{"formula": "gaseous SiMe2(iPr)", "case": "name: isopropyldimethylsilicon", "xc": "binary-encounter-Bethe (BEB) theory on G0W0 levels//ωB97X-D3(BJ)", "remark": "not checked against measurements", "electron energy at the peak of the ionization cross section [eV]": 68}
{"formula": "bare (110)-oriented tantalum surface", "case": "surface Ta atom (bonded to H and 10 Ta, and to Br of the adsorbate; 0.1 Å above the adsorbate-free surface's top heavy atom) beside reacted HBr (split into Br (on Ta) and H (on Ta)), coverage 0.81 per nm²", "xc": "r²SCAN on r²SCAN+rVV10 geometries", "remark": "other products may be lower", "Bader charge of Ta (ground state) [e]": 0.26, "Bader charge of Ta (with the core hole, counting its charge) [e]": -0.43}
{"formula": "ScF3(100) (6-fold coordinated site)", "case": "ligand transfer F* + HCl → Cl* + HF, which hands Cl to a top Sc atom (originally bonded to 6 F), 1.62 nm² cell", "xc": "r²SCAN+rVV10", "zero-point correction to the activation barrier (from the adsorbed state) [eV]": -0.01, "zero-point correction to the transition-state energy (relative to the separated reactants) [eV]": 0.04, "zero-point correction to the adsorption energy before reaction [eV]": 0.06, "zero-point correction to the reaction energy (from the separated reactants to the separated products) [eV]": 0.05}
{"formula": "reaction Ni(tmeda)(C2H5)Cl* → Ni(tmeda)Cl* + C2H5* on Al-terminated Ni2Al3(10-11)", "case": "tmeda: tetramethylethylenediamine", "xc": "harmonic transition-state theory on RPBE//rev-vdW-DF2", "log10 of the backward rate constant in s⁻¹ (300 °C, per site at unit coverages)": -1.8}
{"formula": "(101) surface of α-cristobalite SiO2 with 4.9 Q³ silanols/nm²", "case": "band of the rock of CH3 bonded to N (mixed with the rock of CH3 bonded to C; the higher in wavenumber of 2 such; one mode per cell) at the reacting site before the step O-Hf(NEtMe)(OH)2* + H2O → O-Hf(OH)3* + HNEtMe (earlier: Hf(NEtMe)4 binds at O-H and loses NEtMe as HNEtMe, then H2O replaces the grafted group's NEtMe with OH, releasing HNEtMe (twice)), 1.6 nm² cell", "xc": "PBEsol", "remark": "not checked against measurements; rough, from few k-points", "infrared intensity (per cell, summed over both in-plane directions) [km/mol]": 14}
{"formula": "post-reactive complex in the gas-phase abstraction reaction of GaF3 with GeH3 to give GaF2 and GeH3F", "case": "doublet", "xc": "PW6B95-D3(BJ)//ωB97X-D3(BJ)", "remark": "not checked against measurements", "enthalpy at 298 K relative to the separated reactants [kJ/mol]": -84.3}
{"formula": "anatase TiO2", "case": "Y(Ti), net spin 1 μB at charge 0 and 0 μB at charge -1", "xc": "HISS + one-dimensional multiphonon theory with HSE06 coupling", "remark": "the same atoms are lower as another defect; other routes probably dominate; such values missed their lab check badly, and real capture can be far faster", "direct multiphonon capture cross-section at 300 K (electron capture at charge 0) [cm²]": 7.2e-22}
{"formula": "theta-Al2O3", "case": "Hf(Al)-H(i), in its lowest form at each charge", "xc": "HSE06", "remark": "the pair may not be bound; not checked against measurements", "transition level above the valence band top at a hydrostatic volume change of -1.5% (+2/0) [eV]": 3.427, "transition level above the valence band top at a hydrostatic volume change of +1.5% (+2/0) [eV]": 3.440, "transition level above the valence band top at -2% biaxial strain in the (001) plane (+2/0) [eV]": 3.486, "transition level above the valence band top at +2% biaxial strain in the (001) plane (+2/0) [eV]": 3.407, "transition level above the valence band top at -1% strain under uniaxial stress along [100] (+2/0) [eV]": 3.449, "transition level above the valence band top at +1% strain under uniaxial stress along [100] (+2/0) [eV]": 3.420}
{"formula": "6-atom silver cluster on oxygen-covered Mo(110) (1/2 monolayer, three-fold hollows, 2×1)", "case": "lowest form found, unreacted with the surface", "xc": "r²SCAN+rVV10", "remark": "this method missed its lab check; a larger cell may hold a lower, longer shape; the flat form isn't level", "binding energy per atom against isolated adatoms (positive if bound) [eV]": 0.09, "energy to detach one atom as an isolated adatom [eV]": 0.28, "energy per atom relative to the bulk metal [eV]": 0.69, "binding energy per atom against free atoms (positive if bound) [eV]": 2.48, "energy to split into adsorbed clusters of 3 and 3 atoms [eV]": -0.60}
{"formula": "elementary reaction SiH3Cl* → SiH2Cl* + H* on the Si-terminated (111) surface of C54-phase TiSi2 at a preadsorbed Br coverage of 8.8 nm⁻²", "case": "1.36 nm² cell", "xc": "harmonic transition-state theory on RPBE//rev-vdW-DF2", "remark": "the layer has a lower arrangement that the search missed; the barrier may be too high, as the path starts above the reactants' lowest state; the surface itself rearranges; counts from the reactant's rearranged layer; the top may be too high, as its layer is in a higher form than the reactant's; the search may have missed a lower arrangement of the layer; may include a further rebuilding of the surface; the layer is metastable", "log10 of the reaction probability per collision from the gas (300 °C, if the layer doesn't block it)": -29.4}
{"formula": "single oxygen vacancy near the interface between (100)-oriented orthorhombic HfO2 and the amorphous SiO2 beneath it", "case": "4.5 Å into the orthorhombic HfO2 from interface 2, at a site bonded to 3 Hf", "xc": "TASK", "remark": "one site in one model; a metastable level in HSE06; the same calculation in HSE06 missed its lab check", "transition level above valence band of orthorhombic HfO2 (0/-1) [eV]": 4.97, "transition level above valence band of orthorhombic HfO2 (-1/-2) [eV]": 4.93}
{"formula": "non-crystalline InGaZnO4 formed by cooling at 270 kelvin per picosecond", "case": "Ga atom (bonded to 5 O; 3.99 Å from the defect) at an O vacancy with one H 2.1 Å away (charge -1; as H on metal; the missing O was bonded to 1 Ga and 3 Zn; the metals nearest to the vacant site are Ga at 1.7 Å, Zn at 1.8 Å, Zn at 2.0 Å, Zn at 2.6 Å and Zn at 2.7 Å)", "xc": "r2SCAN", "remark": "such values missed their lab check; a learned potential made the glass; it may ionize in a larger cell; metals trap two of the electrons, and in HSE06 such forms are almost never as stable as charge +1; includes a lasting rearrangement of the glass", "quadrupole coupling C_Q of ⁷¹Ga [MHz]": 14.8, "field-gradient asymmetry η": 0.87}
{"formula": "SiHCl3 on MnP-type RhSi(011) (axes b < a < c), Si termination, precovered with 20.2 Rh per nm²", "case": "1.58 nm² cell", "xc": "optB88-vdW//rev-vdW-DF2", "remark": "the same calculation in rev-vdW-DF2 missed its lab check on clean surfaces; an adsorbed state may be short-lived; it may split as it lands", "adsorption energy (negative if bound) [eV]": -0.88, "change in adsorption energy from the clean surface (positive if weaker) [eV]": -0.30}
{"formula": "TiN(001)/amorphous ZrO2/TiN(001) with an excess of 5.2 O atoms nm⁻²", "case": "O atom (bonded to 3 Zr at 2.00 to 2.25 Å; 1.9 Å from the defect's centre; 5.3 Å into the amorphous ZrO2 from the electrode's outer plane) at an O vacancy (4.1 Å into the amorphous ZrO2 from the electrode's outer plane) in a stack", "xc": "LAK ΔSCF on r²SCAN geometries", "remark": "atoms' shifts narrowly missed their lab check; one small model of the interface; includes a wider rearrangement of the stack; atoms move off their sites; a lower structure may be missing", "core-level O 1s binding-energy shift (relative to the same atom without the defect) [eV]": 0.41}
{"formula": "SF6/Cu2O(111) adsorption system with a bare substrate", "case": "coverage 0.81 per nm², reacted: split into SF3 (unbound) and 3 × F (on Cu), 3 S-F bonds opened", "xc": "r²SCAN+rVV10", "remark": "not checked against measurements; other products may be lower", "reactive adsorption energy from the gas (negative if exothermic) [eV]": -2.47}
{"formula": "gas-phase ligand exchange Ir(acac)3 + BH3 → IrH(acac)2 + BH2OC(CH3)(CHC(CH3)(O))", "case": "acac: acetylacetonate", "xc": "transition-state theory with Eckart tunneling on ωB97M-V//ωB97X-D3(BJ)", "remark": "not checked against measurements", "log10 of the reaction probability per collision (100 °C, high-pressure limit)": -7.4, "log10 of the reaction probability per collision (200 °C, high-pressure limit)": -6.7, "log10 of the reaction probability per collision (300 °C, high-pressure limit)": -6.3, "log10 of the reaction probability per collision (400 °C, high-pressure limit)": -6.0}
{"formula": "the aqueous oxidation of the Si-Si bond of SiH2F-SiH3 (a cluster model of silicon) by H2O2 with NH3", "case": "3 further explicit waters, etchant at 1 mol/L, its parts already together, an alternative to the lowest path found, multistep oxidation", "xc": "ωB97M-V/C-PCM//B3LYP-D4", "remark": "this method missed its lab check", "Gibbs energy barrier at 25 °C (largest rise from the reactants or any minimum reached first) [kJ/mol]": 39.9}
{"formula": "solid Cr(C7H9O2)3 (C7H9O2 has SMILES CC(=O)C1=C([O-])CCC1)", "case": "molecular crystal, space group P21/c, 4 formula units per primitive cell, hypothetical packing copied from the Al analogue", "xc": "r²SCAN+rVV10//rev-vdW-DF2", "remark": "the same calculation in rev-vdW-DF2 missed its lab check on differences between like compounds", "static sublimation energy (no vibrations) [kJ/mol]": 197.9, "sublimation enthalpy at 298 K (estimated as the static energy minus 2RT) [kJ/mol]": 193.0}
{"formula": "isolated Cr adatom on Cu(111) at an A step (square microfacet)", "xc": "transition-state theory on RPBE with r²SCAN+rVV10's prefactor", "remark": "the same calculation in r2SCAN+rVV10 missed its lab check on barriers", "rate per path of descending the step by a hop (25 °C) [s⁻¹]": 2800, "rate per path of descending the step by a hop (100 °C) [s⁻¹]": 160000, "rate per path of descending the step by a hop (250 °C) [s⁻¹]": 1.7e+07, "rate per path of descending the step by a hop (400 °C) [s⁻¹]": 2.3e+08}
{"formula": "boundary diffusion of S in fcc Ag along the Σ11 (113)[1-10] symmetric tilt boundary", "xc": "RPBE", "remark": "the same calculation in r2SCAN missed its lab check", "energy of the substitutional S above the most stable state of S there [eV]": 0.00, "energy of the pair of substitutional S and a vacancy on Ag sites above the most stable state of S there [eV]": 0.32, "energy of the S interstitial or interstitialcy above the most stable state of S there [eV]": 0.37}
{"formula": "NH4⁺-assisted Si–N cleavage by aqueous HF2⁻ in the Si(CH3)(OH)2-NHSiH3 model of SiCN", "case": "3 further explicit waters, etchant at 1 mol/L, its parts already together, associative path", "xc": "ωB97M-V/C-PCM//B3LYP-D4", "remark": "this method missed its lab check", "Gibbs energy of the reactant complex relative to the separated reactants (25 °C) [kJ/mol]": 39.5, "Gibbs energy of the first transition state relative to the separated reactants (Si-F forms, 25 °C) [kJ/mol]": 67.3, "Gibbs energy of the first intermediate relative to the separated reactants (adduct, 25 °C) [kJ/mol]": 50.6, "Gibbs energy of the second transition state relative to the separated reactants (H transfer, 25 °C) [kJ/mol]": 70.2, "Gibbs energy of the second intermediate relative to the separated reactants (adduct, 25 °C) [kJ/mol]": 15.0, "Gibbs energy of the product complex relative to the separated reactants (25 °C) [kJ/mol]": -27.2}
{"formula": "amorphous In-Ga-Zn oxide (In:Ga:Zn = 1:1:2)", "case": "In atom (with a share of the trapped electrons; neighbours O at 2.15, 2.15, 2.22 and 2.31 Å; H at 2.37 Å; nearest metal Ga at 2.74 Å; 2.03 Å from the defect) at an O vacancy holding one H (charge -1; as H on metal; the missing O was bonded to 1 In, 1 Ga and 2 Zn; nearest metals In at 2.0 Å, Zn at 2.0 Å, Zn at 2.1 Å, Ga at 2.2 Å and Zn at 3.4 Å)", "xc": "HSE06 on r²SCAN geometries", "remark": "such values missed their lab check, which had only other elements; a learned potential made the glass; metals trap two of the electrons, and in HSE06 such forms are almost never as stable as charge +1", "quadrupole coupling C_Q of ¹¹⁵In [MHz]": -241, "field-gradient asymmetry η": 0.20}
{"formula": "GeSe2 glass", "case": "one CO2 molecule, at one cell's bottleneck, centred 2.13 Å from the nearest atom of the undisturbed glass, closest contact O to Se 2.97 Å", "xc": "transition-state theory on r²SCAN+rVV10", "remark": "not checked against measurements; a learned potential made the glass; uncertain by an order of magnitude or more; a real film may be far more permeable", "log10 of the permeability in mol/(m s Pa) (that cell's, dilute gas, 200 °C)": -18.7, "log10 of the permeability in mol/(m s Pa) (that cell's, dilute gas, 400 °C)": -17.6}
{"formula": "bcc W Σ3 (111)[1-10] symmetric tilt grain boundary containing Cu solute", "case": "substituting on the most compressed W site, one solute atom per 0.70 nm²", "xc": "r2SCAN", "remark": "this method missed its lab check", "segregation energy from a substitutional site in bulk W (negative if bound) [eV]": -1.26}
{"formula": "transition state 2 of the aqueous-phase Hf(OH)3-OHf(OH)3 + HF reaction (Hf–O scission, cluster model of HfO2)", "case": "1 further explicit water, etchant at 1 mol/L, a path on which the metal first binds the new group; at this point: H transfer", "xc": "B3LYP-D4/C-PCM", "Hf-O distance (bond to the leaving group) [Å]": 2.024, "magnitude of the imaginary frequency [cm-1]": 1299}
{"formula": "tetragonal tantalum silicide (Ta2Si)", "sg": "I4/mcm", "case": "freestanding [001]-oriented nanowire, 0.49 nm in diameter,, 6 atoms per repeat, as Ta4Si2", "xc": "r2SCAN", "share of the bulk's bonds lost in the ideal cut (bonds of up to 3.16 Å) [%]": 42, "share of undercoordinated atoms in the ideal cut [%]": 100}
{"formula": "rhombohedral Bi2Se3", "sg": "R-3m", "case": "Si(i), with the pure elements as reservoirs", "xc": "HSE06", "remark": "a lower state may be missing; not checked against measurements", "formation energy with Fermi level in mid gap [eV]": -0.24, "most stable charge with Fermi level in mid gap [e]": 4, "formation energy with Fermi level at valence band top (charge +4) [eV]": -1.91, "formation energy with Fermi level at valence band top (charge +2) [eV]": -0.57}
{"formula": "NF3 adsorbed on silicon (100)-(2×1) terminated with one F per dimer atom", "case": "coverage 0.85 per nm², reacted: split into N (on Si) and 3 × F (on Si), 3 F-N bonds opened", "xc": "r²SCAN+rVV10", "remark": "not checked against measurements; other products may be lower", "reactive adsorption energy from the gas (negative if exothermic) [eV]": -12.57}
{"formula": "dissociation of adsorbed HCOOH into adsorbed HCOO and H on C2H5-precovered Ru(10-15) (5.9 C2H5 per nm²)", "case": "1.35 nm² cell", "xc": "harmonic transition-state theory on RPBE//rev-vdW-DF2", "remark": "the layer has a lower arrangement that the search missed; the layer rearranges into a higher form than its reference, and a lower one may exist; the search may have missed a lower arrangement of the layer; any barrier to entering the layer is left out", "log10 of the reaction probability per collision from the gas (300 °C, if the layer doesn't block it)": -13.2}
{"formula": "TiSi2O6 glass", "case": "reaction Ti-O + NH3 → Ti-NH2 + H-O of one molecule with one Ti-O bond, at one 1.82 Å bond picked for a low transition state, with the attacked Ti bonded to 6 O, and the leaving O to 1 Si and 1 Ti at an angle of 140° to the bond", "xc": "transition-state theory on r²SCAN+rVV10", "remark": "not checked against measurements; a learned potential made the glass; other bonds change too; may be several orders of magnitude too high; the search is unsure in glasses with a metal; the attacked bond doesn't fully break; no tunnelling or back reaction", "log10 of the rate per bond in s⁻¹ (in equilibrium with the gas at 1 bar, 25 °C)": -5.2}
{"formula": "interstitially incorporated Co in amorphous TeO2", "case": "charge +1, Fermi level at mid-gap, mean over cells' lowest sites", "xc": "HSE06 on r²SCAN geometries", "remark": "not checked against measurements; a learned potential made the glass; charge or spin leaves the guest in some cells", "solution energy (against a free Co atom) [eV]": -4.04}
{"formula": "vanadium adatom on rhodium (111)", "xc": "PBEsol", "remark": "the same calculation in r2SCAN+rVV10 missed its lab check on metal adatoms", "adsorption energy from the free atom (negative if bound) [eV]": -5.960}